Computed values

ThSnF8 in Pm was studied in hybrid DFT (HSE06), where its calculated bandgap equals 6.58 eV.

SnS with 10^18.46 sodium dopant atoms per cubic centimetre, synthesized at 340 °C with the anion share set to 1 was studied in r²SCAN, where its decimal logarithm of the hole number density per cubic centimetre equals 19.60 and its supersaturation in energy terms equals -0.326 eV.